At the DFT (LDA) level, Bi substituting for Se (site 3 of 3) in WMoSSe3 (P2/m) (1 in 12) (remark: doubtful: the moment doesn't fit the electron count, so bands are partly filled on this k-mesh) shows a net spin magnetisation per cell of 0.710 Bohr magnetons and a maximum spin magnetic moment on a single atom of 0.092 Bohr magnetons.
According to MS0, the point defect V_Cl (q = 0) in Rb2ZrClBr5 (I4mm, tetragonal) (36-site supercell) (remark: doubtful) has a net spin magnetisation per cell of 0.500 Bohr magnetons and a maximum spin magnetic moment on a single atom of 0.488 Bohr magnetons.
According to DFT (r2SCAN), the point defect Te_Cd (q = 0) (next to 2 Se and 2 Te) in ordered Cd0.5Hg0.5Se0.25Te0.75 (Amm2, orthorhombic) (32-site supercell) has a net spin magnetisation per cell of 2 Bohr magnetons and a maximum spin magnetic moment on a single atom of 0.710 Bohr magnetons.
At the vdW-DF-cx level, the point defect Sb_Pt in PtTeCl2 (P21/m, monoclinic) (1 out of 8) shows a net spin magnetisation per cell of 0.993 Bohr magnetons and a maximum spin magnetic moment on a single atom of 0.241 Bohr magnetons.
At the PBEsol+D3(BJ) level, the point defect Sn_Se in Ag3NO3Se (R3c, rhombohedral) (1 out of 4) (remark: doubtful: the moment doesn't fit the electron count, so bands are partly filled on this k-mesh) shows a net spin magnetisation per cell of 1.492 Bohr magnetons and a maximum spin magnetic moment on a single atom of 0.120 Bohr magnetons.
According to MS0, the point defect Re_Ge in Zr3GeO8 (I-42m, tetragonal) (1 out of 4) has a net spin magnetisation per cell of 1 Bohr magnetons.
According to r2SCAN+rVV10, the point defect Ag_Ti in macedonite (lead titanate) (1 out of 8) (remark: doubtful: the moment doesn't fit the electron count, so bands are partly filled on this k-mesh) has a net spin magnetisation per cell of 0.852 Bohr magnetons and a maximum spin magnetic moment on a single atom of 0.348 Bohr magnetons.
At the optPBE-vdW level, a neutral N vacancy (next to 3 Ga and 1 Y) in YGa6AlN8 (P-42m) (32-atom cell) (remark: doubtful) shows a net spin magnetisation per cell of 0.405 Bohr magnetons and a maximum spin magnetic moment on a single atom of 0.075 Bohr magnetons.